Compound  Space group  Theory  Result
Sc$_{4}$RuPt$_{2}$  R-3m  r2SCAN  N_3d(E$_{F}$) of Sc in states/(eV·Sc atom) 0.47; N_4d(E$_{F}$) of Ru in states/(eV·Ru atom) 0.17; N_5d(E$_{F}$) of Pt in states/(eV·Pt atom) 0.062
VFeRuAl  F-43m  r2SCAN  N_3d(E$_{F}$) of V in states/(eV·V atom) 0.12; N_3d(E$_{F}$) of Fe in states/(eV·Fe atom) 0.074; N_4d(E$_{F}$) of Ru in states/(eV·Ru atom) 0.036; N_3p(E$_{F}$) of Al in states/(eV·Al atom) 0.006
Ni$_{2}$InSnO$_{6}$  R3  r2SCAN+U  N_3d(E$_{F}$) of Ni in states/(eV·Ni atom) 0.28; N_5s(E$_{F}$) of In in states/(eV·In atom) 0.001; N_5p(E$_{F}$) of In in states/(eV·In atom) 0.008; N_5s(E$_{F}$) of Sn in states/(eV·Sn atom) 0.001; N_5p(E$_{F}$) of Sn in states/(eV·Sn atom) 0.008; N_2p(E$_{F}$) of O in states/(eV·O atom) 0.23
ScCrNi$_{4}$  F-43m  r2SCAN  N_3d(E$_{F}$) of Sc in states/(eV·Sc atom) 0.42; N_3d(E$_{F}$) of Cr in states/(eV·Cr atom) 0.62; N_3d(E$_{F}$) of Ni in states/(eV·Ni atom) 0.73
TiTa3Nb3  P21/m  r2SCAN  N_3d(E$_{F}$) of Ti in states/(eV·Ti atom) 1.64; N_5d(E$_{F}$) of Ta in states/(eV·Ta atom) 1.12; N_4d(E$_{F}$) of Nb in states/(eV·Nb atom) 1.21
SmPdAl  Pnma  r2SCAN  N_5d(E$_{F}$) of Sm in states/(eV·Sm atom) 0.64; N_4d(E$_{F}$) of Pd in states/(eV·Pd atom) 0.12; N_3p(E$_{F}$) of Al in states/(eV·Al atom) 0.43
TiIr$_{4}$Zn$_{3}$  I4/mmm  r2SCAN  N_3d(E$_{F}$) of Ti in states/(eV·Ti atom) 0.32; N_5d(E$_{F}$) of Ir in states/(eV·Ir atom) 0.39; N_3d(E$_{F}$) of Zn in states/(eV·Zn atom) 0.024
Mg$_{2}$Pt$_{3}$Al  P-3m1  r2SCAN  N_5d(E$_{F}$) of Pt in states/(eV·Pt atom) 0.34; N_3p(E$_{F}$) of Al in states/(eV·Al atom) 0.39
MgPtGa$_{4}$  Cmcm  r2SCAN  N_5d(E$_{F}$) of Pt in states/(eV·Pt atom) 0.14; N_4s(E$_{F}$) of Ga in states/(eV·Ga atom) 0.059; N_4p(E$_{F}$) of Ga in states/(eV·Ga atom) 0.25
Sc$_{2}$Mg$_{2}$AgAu$_{2}$Zn  P-4m2  r2SCAN  N_3d(E$_{F}$) of Sc in states/(eV·Sc atom) 1.21; N_4d(E$_{F}$) of Ag in states/(eV·Ag atom) 0.059; N_5d(E$_{F}$) of Au in states/(eV·Au atom) 0.078; N_3d(E$_{F}$) of Zn in states/(eV·Zn atom) 0.011
MnCoNiSb  F-43m  r2SCAN  N_3d(E$_{F}$) of Mn in states/(eV·Mn atom) 0.30; N_3d(E$_{F}$) of Co in states/(eV·Co atom) 0.68; N_3d(E$_{F}$) of Ni in states/(eV·Ni atom) 0.74; N_5s(E$_{F}$) of Sb in states/(eV·Sb atom) 0.062; N_5p(E$_{F}$) of Sb in states/(eV·Sb atom) 0.25
Sc$_{4}$Ni$_{2}$Ga$_{5}$  P2/m  r2SCAN  N_3d(E$_{F}$) of Sc in states/(eV·Sc atom) 0.71; N_3d(E$_{F}$) of Ni in states/(eV·Ni atom) 0.27; N_4s(E$_{F}$) of Ga in states/(eV·Ga atom) 0.033; N_4p(E$_{F}$) of Ga in states/(eV·Ga atom) 0.35
LaAu$_{3}$Sb$_{2}$  P-1  r2SCAN  N_5d(E$_{F}$) of La in states/(eV·La atom) 0.20; N_4f(E$_{F}$) of La in states/(eV·La atom) 0.054; N_5d(E$_{F}$) of Au in states/(eV·Au atom) 0.030; N_5s(E$_{F}$) of Sb in states/(eV·Sb atom) 0.027; N_5p(E$_{F}$) of Sb in states/(eV·Sb atom) 0.14
PdPtIn  C2/m  r2SCAN  N_4d(E$_{F}$) of Pd in states/(eV·Pd atom) 0.23; N_5d(E$_{F}$) of Pt in states/(eV·Pt atom) 0.26; N_5s(E$_{F}$) of In in states/(eV·In atom) 0.056; N_5p(E$_{F}$) of In in states/(eV·In atom) 0.23
Y2Ni3Al5  Cmc21  r2SCAN  N_4d(E$_{F}$) of Y in states/(eV·Y atom) 0.61; N_3d(E$_{F}$) of Ni in states/(eV·Ni atom) 0.36; N_3p(E$_{F}$) of Al in states/(eV·Al atom) 0.33
Nb$_{2}$MnGa$_{3}$  R-3m  r2SCAN  N_4d(E$_{F}$) of Nb in states/(eV·Nb atom) 0.64; N_3d(E$_{F}$) of Mn in states/(eV·Mn atom) 0.68; N_4s(E$_{F}$) of Ga in states/(eV·Ga atom) 0.012; N_4p(E$_{F}$) of Ga in states/(eV·Ga atom) 0.087
Zr$_{2}$Be$_{2}$Zn  Cmmm  r2SCAN  N_4d(E$_{F}$) of Zr in states/(eV·Zr atom) 0.84; N_3d(E$_{F}$) of Zn in states/(eV·Zn atom) 0.020
CrNi$_{2}$Pt$_{3}$  Cmmm  r2SCAN  N_3d(E$_{F}$) of Cr in states/(eV·Cr atom) 0.72; N_3d(E$_{F}$) of Ni in states/(eV·Ni atom) 1.44; N_5d(E$_{F}$) of Pt in states/(eV·Pt atom) 0.56
SrIrZn$_{2}$  R3m  r2SCAN  N_4d(E$_{F}$) of Sr in states/(eV·Sr atom) 0.44; N_5d(E$_{F}$) of Ir in states/(eV·Ir atom) 0.54; N_3d(E$_{F}$) of Zn in states/(eV·Zn atom) 0.014
Ba4Au3Br  Cmmm  r2SCAN  N_5d(E$_{F}$) of Ba in states/(eV·Ba atom) 0.38; N_5d(E$_{F}$) of Au in states/(eV·Au atom) 0.012; N_4p(E$_{F}$) of Br in states/(eV·Br atom) 0.030
Mg$_{5}$Au$_{6}$Ga  Immm  r2SCAN  N_5d(E$_{F}$) of Au in states/(eV·Au atom) 0.051; N_4s(E$_{F}$) of Ga in states/(eV·Ga atom) 0.090; N_4p(E$_{F}$) of Ga in states/(eV·Ga atom) 0.41
Ag$_{4}$AuSn  Amm2  r2SCAN  N_4d(E$_{F}$) of Ag in states/(eV·Ag atom) 0.044; N_5d(E$_{F}$) of Au in states/(eV·Au atom) 0.058; N_5s(E$_{F}$) of Sn in states/(eV·Sn atom) 0.087; N_5p(E$_{F}$) of Sn in states/(eV·Sn atom) 0.42
NaCl-type InTe  -  r2SCAN+rVV10  N_5s(E$_{F}$) of In in states/(eV·In atom) 0.32; N_5p(E$_{F}$) of In in states/(eV·In atom) 0.16; N_5s(E$_{F}$) of Te in states/(eV·Te atom) 0.020; N_5p(E$_{F}$) of Te in states/(eV·Te atom) 0.36
Y$_{4}$Ni$_{6}$Al$_{23}$  C2/m  r2SCAN  N_4d(E$_{F}$) of Y in states/(eV·Y atom) 0.42; N_3d(E$_{F}$) of Ni in states/(eV·Ni atom) 0.19; N_3p(E$_{F}$) of Al in states/(eV·Al atom) 0.17
Mg5Au4Ga  P4/mmm  r2SCAN  N_5d(E$_{F}$) of Au in states/(eV·Au atom) 0.048; N_4s(E$_{F}$) of Ga in states/(eV·Ga atom) 0.10; N_4p(E$_{F}$) of Ga in states/(eV·Ga atom) 0.47
Ca$_{2}$Rh$_{2}$GaSn$_{3}$  Cm  r2SCAN  N_3d(E$_{F}$) of Ca in states/(eV·Ca atom) 0.28; N_4d(E$_{F}$) of Rh in states/(eV·Rh atom) 0.43; N_4s(E$_{F}$) of Ga in states/(eV·Ga atom) 0.052; N_4p(E$_{F}$) of Ga in states/(eV·Ga atom) 0.33; N_5s(E$_{F}$) of Sn in states/(eV·Sn atom) 0.047; N_5p(E$_{F}$) of Sn in states/(eV·Sn atom) 0.33
Ca2GaGe3  Cm  r2SCAN  N_3d(E$_{F}$) of Ca in states/(eV·Ca atom) 0.31; N_4s(E$_{F}$) of Ga in states/(eV·Ga atom) 0.079; N_4p(E$_{F}$) of Ga in states/(eV·Ga atom) 0.25; N_4s(E$_{F}$) of Ge in states/(eV·Ge atom) 0.054; N_4p(E$_{F}$) of Ge in states/(eV·Ge atom) 0.25
Mg$_{7}$Ag$_{2}$Au$_{2}$  Imm2  r2SCAN  N_4d(E$_{F}$) of Ag in states/(eV·Ag atom) 0.021; N_5d(E$_{F}$) of Au in states/(eV·Au atom) 0.031
Ca$_{2}$UPuN$_{4}$  P2/m  r2SCAN  N_3d(E$_{F}$) of Ca in states/(eV·Ca atom) 0.097; N_6d(E$_{F}$) of U in states/(eV·U atom) 0.062; N_5f(E$_{F}$) of U in states/(eV·U atom) 0.30; N_6d(E$_{F}$) of Pu in states/(eV·Pu atom) 0.12; N_5f(E$_{F}$) of Pu in states/(eV·Pu atom) 0.79; N_2p(E$_{F}$) of N in states/(eV·N atom) 0.008
La$_{2}$AgO$_{2}$  I4/mmm  r2SCAN  N_4d(E$_{F}$) of Ag in states/(eV·Ag atom) 0.016; N_5d(E$_{F}$) of La in states/(eV·La atom) 0.40; N_4f(E$_{F}$) of La in states/(eV·La atom) 0.058; N_2p(E$_{F}$) of O in states/(eV·O atom) 0.028
La$_{4}$RhIr$_{2}$  C2/m  r2SCAN  N_5d(E$_{F}$) of La in states/(eV·La atom) 0.62; N_4f(E$_{F}$) of La in states/(eV·La atom) 0.056; N_4d(E$_{F}$) of Rh in states/(eV·Rh atom) 0.17; N_5d(E$_{F}$) of Ir in states/(eV·Ir atom) 0.12
Ba$_{8}$Ir$_{2}$Au  C2/m  r2SCAN  N_5d(E$_{F}$) of Ba in states/(eV·Ba atom) 0.62; N_5d(E$_{F}$) of Ir in states/(eV·Ir atom) 0.17; N_5d(E$_{F}$) of Au in states/(eV·Au atom) 0.023